| crystal | symmetry | system | theory | cell volume per atom [Å3/atom] |
|---|---|---|---|---|
| O1-NiO₂ | - | - | HSE06+D3(BJ) | 9.7 |
| half-Heusler BiPdLu | F-43m, cubic | - | HSEsol | 23.4 |
| FeLiF₄ | I-4, tetragonal | - | DFT (PBEsol) | 25.0 |
| HfY₂P₃ | I4/mmm, tetragonal | - | PET-OMat-S (machine-learned potential) | 20.9 |
| SnTi₂N | R-3m, rhombohedral | - | LAK | 15.2 |
| SrMgS2O8 | R-3 | +1.5% biaxial strain in the (0001) plane | HISS | 12.0 |
| ordered Sn₀.₄Si₀.₆ | Imm2, orthorhombic | at 1.5 GPa | DFT (PBEsol) | 24.8 |
| Zn₅CuY | P4/mmm, tetragonal | - | r2SCAN meta-GGA | 17.2 |